DFT results

With r2SCAN ΔSCF on r2SCAN+rVV10 geometries, we obtain for an N atom (in Cl3H3MoN2; bonded to H, N and Mo) of the adsorbed product of the step O-MoCl4* + N2H4 → O-MoCl3(NHNH2)* + HCl (earlier: MoCl5 binds at O-H and loses Cl as HCl) on SiO₂(101) (α-cristobalite, single SiOH: 4.9 nm⁻²) (adsorbate coverage of 0.61 per nm²) (remark: not checked against measurements; the product may have lower forms) a core-level N 1s binding-energy shift (relative to N bonded to 2 H and N in gaseous N2H4) of -0.13 eV, an initial-state part of the N 1s shift (relative to N bonded to 2 H and N in gaseous N2H4) of 2.63 eV and a final-state (screening) part of the N 1s shift (relative to N bonded to 2 H and N in gaseous N2H4) of -2.76 eV. With r2SCAN ΔSCF, we obtain for the (N_O + S_O) complex in monoclinic HfO₂ [P2₁/c, monoclinic] (charge +1, on the O site with 3 Hf at 2.04 to 2.14 Å, atom: N with 1 S at 1.72 Å and 3 Hf at 2.11 to 2.22 Å, part of the defect) (remark: such values missed their lab check) a core-level N 1s binding-energy shift (relative to N on O's site at charge -1) of 1.96 eV, an initial-state part of the N 1s shift (relative to N on O's site at charge -1) of 1.80 eV and a final-state (screening) part of the N 1s shift (relative to N on O's site at charge -1) of 0.16 eV.